1. elemental silicon, Sn on a lattice site adjacent to interstitial C, charge 0, atom: Sn with 4 Si at 2.55 to 2.67 Å, part of the defect: PBEsol ΔSCF on r²SCAN geometries (remark: such values missed their lab check, which had only other elements; one k-point can split like atoms by about 0.3 eV) Sn 3d BE shift referenced to the tin-on-silicon defect with charge 0 0.19 eV
2. rutile SnO2 [P42/mnm], Zn on Sn's site, charge -2, atom: Sn with 6 O at 2.01 to 2.10 Å, 3.1 Å from the defect: PBEsol ΔSCF on r²SCAN geometries (remark: such values missed their lab check, which had only other elements) Sn 3d core-level shift relative to the perfect crystal -0.92 eV